Simulation summary

compound, space group, case, method, remark, result, lab value
NbMoNi4Al2, P4/mmm, -, LAK, -, volume 13 Å3/atom, -
Sc3InN4, R-3m, +1.5% uniaxial strain along [1-100], AM05, -, calculated electronic band gap 0.6 eV, -
GaAl2As3, Imm2, -, r2SCAN, -, volume 23 Å3/atom, -
lanthanum scandate (LaScO₃), "C2/m, monoclinic", at 3 GPa, PBE, -, lattice parameter along the a axis 13.13 Å; b-axis length 3.768 Å; lattice constant c 6.295 Å; density 5.498 g/cm^3; mean nearest-neighbour distance 2.163 Å; min. O–1NN distance 1.970 Å, "LaScO3 (perovskite, Pnma) at ambient pressure: density = 5.786 g/cm³ (from unit-cell volume)"
ordered Ga₀.₅In₀.₅N, "P6̄m2, hexagonal", -, PBEsol, -, volume 13 Å3/atom, -
TiSn₃S₆Se₂, "Cm, monoclinic", "(001) biaxial strain, ε = +1.2%", PBEsol, -, volume 24 Å3/atom, -
Ba₂TiSnO₆, "Fm3̄m, cubic", "under biaxial strain of +2.4% in the (001) plane, other dimensions fixed", WC, -, calculated E_g^dir 2.620 eV, -
ZnPtO₃, "Cmcm, orthorhombic", -, PBE, -, electron band mass 0.97 m_0, -
SnGe₄Si₇, "Cm, monoclinic", "uniaxial [010] strain of +2.25%, laterally clamped", r2SCAN, -, calculated electronic band gap 0.5 eV, -
AlB2-type scandium diboride, -, "uniaxial [112̄0] strain of +2%, laterally clamped", SevenNet-l3i5 (machine-learned potential), without LO-TO splitting, highest phonon wavenumber at q = 0 (without LO–TO splitting) 579 cm^-1, -
Ca₂Hg₃Ge, "R3̄m, rhombohedral", uniaxially strained by +1% along [112̄0], PBE, -, lattice parameter along the a axis 5.880 Å; lattice constant c 15.12 Å; density 8.243 g/cm^3; mean nearest-neighbour distance 3.117 Å; min. Ge–1NN distance 3.040 Å; largest Ge–ligand distance in the first coordination shell 3.042 Å, -
Mg₂SiSe₆S, -, isolated sheet, PBE, doubtful, electron affinity 4.7 eV, -